Computed values

PW6B95-D3(BJ)//ωB97X-D3(BJ) run on the gas-phase oxidative addition NiCl2 + SiHCl3 → NiH(SiCl3)Cl2 (remark: the same calculation in ωB97M-V missed its lab check on activation energies; the saddle lies below the product; part of the path wasn't followed, so the barrier may be higher; a far lower saddle may exist) finished: transition-state enthalpy at 298 K (relative to the separated reactants, triplet path) = 212.3 kJ/mol
r²SCAN-D4//ωB97X-D3(BJ) run on gas-phase ligand exchange (hfac)Ir(CO)₂ + N₂H₄ → Ir(NH₂NH)(CO)₂ + hfacH, Hhfac: hexafluoroacetylacetone (enol), hfac: hexafluoroacetylacetonate (remark: the same calculation in ωB97M-V missed its lab check on activation energies) finished: transition-state enthalpy at 298 K (relative to the separated reactants, singlet path, step 2 of 2) = 14.1 kJ/mol
PW6B95-D3(BJ)//ωB97X-D3(BJ) run on gas-phase silylation Ir(hfac)(CO)2 + SiH4 → Ir(SiH3)(CO)2 + Hhfac, Hhfac: hexafluoroacetylacetone (enol), hfac: hexafluoroacetylacetonate (remark: not checked against measurements) finished: transition-state enthalpy at 298 K (relative to the separated reactants, singlet path, step 1 of 2) = 54.4 kJ/mol
CCSD(T)//ωB97X-D3(BJ) run on the gas-phase ligand exchange MoO2I2 + BCl3 → MoO2ClI + BCl2I (remark: not checked against measurements; a lower saddle may exist; its basis overbinds saddles with such heavy atoms, so the barrier is probably too low) finished: transition-state enthalpy at 298 K (relative to the separated reactants, singlet path, step 1 of 2) = 34.3 kJ/mol
CCSD(T)//ωB97X-D3(BJ) run on exchange reaction IrH₃F₃(g) + SiH₄(g) → IrH₄F₂(g) + SiH₃F(g) (remark: not checked against measurements; DFT didn't confirm the whole path; a species has a lower, rearranged form; strong spin-orbit coupling is left out; a species is a high-lying quartet, not what would really form; its basis overbinds saddles with such heavy atoms, so the barrier is probably too low) finished: transition-state enthalpy at 298 K (relative to the separated reactants, quartet path, step 1 of 2) = -43.5 kJ/mol
ωB97M-V//ωB97X-D3(BJ) run on gas-phase ligand exchange Ru(CH3)Cp(CO)2 + Al(CH3)3 → Ru(CH3)2(CO)2 + Al(CH3)2Cp (remark: not checked against measurements) finished: transition-state enthalpy at 298 K (relative to the separated reactants, singlet path, step 1 of 2) = 107.7 kJ/mol
PBE0-D3(BJ)//ωB97X-D3(BJ) run on gas-phase ligand exchange PtH2(MeCp)(CH3) + AlH3 → PtH3(MeCp) + AlH2(CH3) (remark: not checked against measurements; part of the path wasn't followed, so the barrier may be higher) finished: transition-state enthalpy at 298 K (relative to the separated reactants, singlet path, step 2 of 2) = -41.4 kJ/mol
PW6B95-D3(BJ)//ωB97X-D3(BJ) run on exchange reaction MoO₂F₂(g) + TiCl₄(g) → MoO₂ClF(g) + TiCl₃F(g) (remark: not checked against measurements; DFT didn't confirm the whole path; a lower saddle may exist) finished: transition-state enthalpy at 298 K (relative to the separated reactants, singlet path, step 2 of 2) = -20.4 kJ/mol
ωB97M-V//ωB97X-D3(BJ) run on gas-phase ligand exchange Co(EtCp)2 + AlH3 → CoH(EtCp) + AlH2(EtCp) (remark: not checked against measurements) finished: transition-state enthalpy at 298 K (relative to the separated reactants, doublet path, step 2 of 2) = -36.4 kJ/mol
PW6B95-D3(BJ)//ωB97X-D3(BJ) run on the gas-phase protolysis Si(CH3)3(N(CH3)2) + HBr → SiBr(CH3)3 + HN(CH3)2 (remark: the same calculation in ωB97M-V missed its lab check on activation energies) finished: transition-state enthalpy at 298 K (relative to the separated reactants, singlet path, step 2 of 2) = 1.4 kJ/mol
PBE0-D3(BJ)//ωB97X-D3(BJ) run on exchange reaction ZrCl₄(g) + SiF₄(g) → ZrCl₃F(g) + SiClF₃(g) (remark: not checked against measurements; part of the path wasn't followed, so the barrier may be higher) finished: transition-state enthalpy at 298 K (relative to the separated reactants, singlet path) = 66.5 kJ/mol
r²SCAN-D4//ωB97X-D3(BJ) run on the gas-phase ligand exchange Ta((CH3)3CN)(N(CH3)2)3 + SiH2Cl2 → Ta((CH3)3CN)(N(CH3)2)2Cl + SiH2ClN(CH3)2 (remark: not checked against measurements) finished: transition-state enthalpy at 298 K (relative to the separated reactants, singlet path, step 1 of 2) = -14.5 kJ/mol